First-principles data

Ti(CH₃)Cl₃ on Cl-precovered (8.8 nm⁻²) Al-terminated γ-TiAl(110), lateral cell area: 1.37 nm² / RPBE//rev-vdW-DF2 (remark: the same calculation in rev-vdW-DF2 missed its lab check on clean surfaces; the surface itself rearranges; the layer rearranges into a lower form than its reference; an adsorbed state may be short-lived; the search may have missed a lower arrangement of the layer; may include a further rebuilding of the surface; the layer is metastable; it binds differently on the clean surface) / change in adsorption energy from the clean surface (positive if weaker) 1.56 eV
HCO on the (0001) surface of ruthenium precovered with 11.8 oxygen atoms per nm², lateral cell area: 1.02 nm² / optB88-vdW//rev-vdW-DF2 (remark: the same calculation in rev-vdW-DF2 missed its lab check on clean surfaces; an adsorbed state may be short-lived) / change in adsorption energy from the clean surface (positive if weaker) 0.78 eV
WOF3 adsorbed on Si-terminated tetragonal WSi2(112) precovered with 12.1 O per nm², 1.24 nm² cell / RPBE//rev-vdW-DF2 (remark: the same calculation in rev-vdW-DF2 missed its lab check on clean surfaces; the surface itself rearranges; the layer rearranges into a higher form than its reference, and a lower one may exist; an adsorbed state may be short-lived; may include a further rebuilding of the surface) / change in adsorption energy from the clean surface (positive if weaker) 1.95 eV
Ti(CH3CH(CH3)O)4 adsorbed on Si-terminated C54-TiSi2(111) precovered with 7.7 CH3 per nm², 1.82 nm² cell / RPBE//rev-vdW-DF2 (remark: the same calculation in rev-vdW-DF2 missed its lab check on clean surfaces; the surface itself rearranges; an adsorbed state may be short-lived; the clean surface was searched harder than the layer; it binds differently on the clean surface) / change in adsorption energy from the clean surface (positive if weaker) 0.18 eV
CHOH(ads) on Mo(110) with an initial EtCp coverage of 2.3 per nm², lateral cell area: 1.75 nm² / r2SCAN+rVV10//rev-vdW-DF2 (remark: the same calculation in rev-vdW-DF2 missed its lab check on clean surfaces; an adsorbed state may be short-lived; the clean surface's cell may differ in width) / change in adsorption energy from the clean surface (positive if weaker) 0.20 eV
SiHCl₂ adsorbed at 1.8 C₆H₆ nm⁻² precoverage on the Si-terminated tetragonal MoSi₂(112) surface, lateral cell area: 1.65 nm² / optB88-vdW//rev-vdW-DF2 (remark: the same calculation in rev-vdW-DF2 missed its lab check on clean surfaces; an adsorbed state may be short-lived; the clean surface's cell may differ in width) / change in adsorption energy from the clean surface (positive if weaker) 0.07 eV
COOH adsorbed on the Rh(111) surface with 1.3 preadsorbed acetylacetonate ligands per nm², 1.57 nm² cell, acac: acetylacetonate / r2SCAN+rVV10//rev-vdW-DF2 (remark: the same calculation in rev-vdW-DF2 missed its lab check on clean surfaces; the slab's lower magnetic state isn't used; the clean surface's cell may differ in width) / change in adsorption energy from the clean surface (positive if weaker) -0.22 eV
H₂* on Ir(111) bearing 2.5 pre-adsorbed N,N′-dimethylacetamidinate (Me-amd) ligands per nm², 1.61 nm² cell, Me-amd: N,N'-dimethylacetamidinate / optB88-vdW//rev-vdW-DF2 (remark: the same calculation in rev-vdW-DF2 missed its lab check on clean surfaces; the clean surface's cell may differ in width) / change in adsorption energy from the clean surface (positive if weaker) -0.07 eV
SiH₂Cl₂* on Si-terminated RhSi(011) (MnP prototype, b < a < c) at a preadsorbed Cl coverage of 8.8 nm⁻², lateral cell area: 1.58 nm² / RPBE//rev-vdW-DF2 (remark: the same calculation in rev-vdW-DF2 missed its lab check on clean surfaces; an adsorbed state may be short-lived) / change in adsorption energy from the clean surface (positive if weaker) 0.03 eV
AlH(CH₃)₂ adsorbed on (110)-oriented, Al/Ir-terminated IrAl after predeposition of 3.9 Al atoms per nm², lateral cell area: 1.02 nm² / optB88-vdW//rev-vdW-DF2 (remark: the same calculation in rev-vdW-DF2 missed its lab check on clean surfaces; it may split as it lands; a bond is so stretched that an adsorbate may be little more than its pieces; the clean surface was searched harder than the layer) / change in adsorption energy from the clean surface (positive if weaker) 0.93 eV
RuF₅ on the CH₃-modified RuAl(100) slab (aluminum termination, initial CH₃ surface density 5.6 per nm²), lateral cell area: 1.07 nm² / RPBE//rev-vdW-DF2 (remark: the same calculation in rev-vdW-DF2 missed its lab check on clean surfaces; the layer rearranges into a higher form than its reference, and a lower one may exist; it may split as it lands) / change in adsorption energy from the clean surface (positive if weaker) 2.30 eV
SiHI2 adsorbed on Si-terminated TaSi2(10-12) precovered with 7.9 Br per nm², 1.53 nm² cell / r2SCAN+rVV10//rev-vdW-DF2 (remark: the same calculation in rev-vdW-DF2 missed its lab check on clean surfaces; the surface itself rearranges; an adsorbed state may be short-lived; the layer has a lower arrangement that the search missed; may include a further rebuilding of the surface) / change in adsorption energy from the clean surface (positive if weaker) 1.59 eV